Calculated properties

the learned potential PET-MAD, at its own relaxed structure and not DFT's run on Be1 P1 (P4_2/mnm, No. 136) finished: volume in a learned potential, at its own relaxed structure = 14.29 Å³ per atom, formation energy in a learned potential, at its own relaxed structures = -0.361 eV per atom, energy above rivals in a learned potential, at its own relaxed structures = -1 meV per atom
the learned potential PET-MAD, at its own relaxed structure and not DFT's run on Bi1 Mg2 (P4/nmm, No. 129) finished: volume in a learned potential, at its own relaxed structure = 25.72 Å³ per atom, formation energy in a learned potential, at its own relaxed structures = -0.189 eV per atom, energy above rivals in a learned potential, at its own relaxed structures = 94 meV per atom
the learned potential PET-MAD, at its own relaxed structure and not DFT's run on C4 Ca1 Y2 (P2_1/m, No. 11) finished: volume in a learned potential, at its own relaxed structure = 15.02 Å³ per atom, formation energy in a learned potential, at its own relaxed structures = -0.389 eV per atom, energy above rivals in a learned potential, at its own relaxed structures = 26 meV per atom
the learned potential PET-MAD, at its own relaxed structure and not DFT's run on C3 O4 Ti6 (C2/m, No. 12) finished: volume in a learned potential, at its own relaxed structure = 10.31 Å³ per atom, formation energy in a learned potential, at its own relaxed structures = -2.188 eV per atom, energy above rivals in a learned potential, at its own relaxed structures = -9 meV per atom